According to rigid-ion Morse (force field), MgCo$_3$O$_4$ (space group C2/m) (remark: not the ground state) has a frequency of the lowest Γ-point optical mode (negative values denote imaginary frequencies) of 147.4 cm-1. At the PET-MAD-S 1.6 (machine-learned potential) level, InGaS$_3$ (space group R32) shows a frequency of the lowest Γ-point optical mode (negative values denote imaginary frequencies) of 64.45 cm-1. At the DFT-PBE level, PdNiGe (space group Amm2) shows a frequency of the lowest Γ-point optical mode (negative values denote imaginary frequencies) of 74.52 cm-1. According to DFT (LDA), Ca$_4$PSbO (space group I4mm) has a frequency of the lowest Γ-point optical mode (negative values denote imaginary frequencies) of 97.79 cm-1. At the DFT-PBE level, In5As2Sb3 (space group I-4m2) shows a frequency of the lowest Γ-point optical mode (negative values denote imaginary frequencies) of 36.83 cm-1. At the DFT-PBEsol level, Pb2SnSe2Te (space group Imm2) shows a frequency of the lowest Γ-point optical mode (negative values denote imaginary frequencies) of -50.20 cm-1. According to DFT-PBE, Na$_3$Ag$_2$Cl$_5$ (space group R-3m) has a frequency of the lowest Γ-point optical mode (negative values denote imaginary frequencies) of 24.78 cm-1. According to PET-OMat-S (machine-learned potential), GeSi$_3$C$_3$Sn (space group P3m1) has a frequency of the lowest Γ-point optical mode (negative values denote imaginary frequencies) of 83.81 cm-1. At the DFT-PBE level, Pb2SnS2Se (space group P3m1) shows a frequency of the lowest Γ-point optical mode (negative values denote imaginary frequencies) of 10.88 cm-1. At the EAM (force field) level, CoPtNi (space group Imm2) shows a frequency of the lowest Γ-point optical mode (negative values denote imaginary frequencies) of 122.1 cm-1. According to PET-MAD-S 1.6 (machine-learned potential), GeSi2C2Sn (space group I-4m2) has a frequency of the lowest Γ-point optical mode (negative values denote imaginary frequencies) of 138.9 cm-1. At the PET-OMAD-S+D3(BJ) (machine-learned potential) level, Al$_4$P$_2$AsSb (space group Cm) shows a frequency of the lowest Γ-point optical mode (negative values denote imaginary frequencies) of 57.27 cm-1. At the PET-OMat-S+D3(BJ) (machine-learned potential) level, MoCrO$_5$S (space group Pm) shows a frequency of the lowest Γ-point optical mode (negative values denote imaginary frequencies) of 44.32 cm-1. At the DFT-PBE level, Hf3Sb (space group P63/mmc) shows a frequency of the lowest Γ-point optical mode (negative values denote imaginary frequencies) of 18.59 cm-1. According to PET-OMat-S (machine-learned potential), NaSbSSe (space group R3m) has a frequency of the lowest Γ-point optical mode (negative values denote imaginary frequencies) of 57.51 cm-1. According to PET-OMat-S (machine-learned potential), SnSi$_3$C$_2$Ge$_2$ (space group P3m1) has a frequency of the lowest Γ-point optical mode (negative values denote imaginary frequencies) of 40.46 cm-1.